We ran r2SCAN meta-GGA on calcium substituting for lanthanum (13-fold site) in orthorhombic AgRhLa2Mg4 (Amm2) (sublattice concentration 1/8) and found that its substitution energy is 0.16 eV.